DFT results

crystal	space group	case	theory	remark	defect formation energy [eV]
Ba8Rh3Ag	R-3m, No. 166	neutral missing rhodium atom, 24-atom cell, μi = μi(pure element)	DFT-HSE06	doubtful: it includes the strain energy of another functional's geometry	0.45
Sr2Rh3CuGa4	P-4m2, No. 115	neutral gallium antisite on the rhodium site (5-fold site), 30-atom cell, μi = μi(pure element)	vdW-DF3-opt1	doubtful: it includes the strain energy of another functional's geometry	0.69